Computed values

Pd3VTe8 (C2/m) | r²SCAN+rVV10 | largest spin moment within a sphere 2.01 μB
Y4NiCu3 (Pmm2) | r2SCAN | plasma frequency 3.62 eV | rms Fermi velocity 3.89 ×10⁵ m/s | resistivity times mean free path 15.5 ×10⁻¹⁶ Ω m² | lowest plasma frequency 2.72 eV | highest plasma frequency 4.02 eV | resistivity times mean free path along best axis 12.2 ×10⁻¹⁶ Ω m²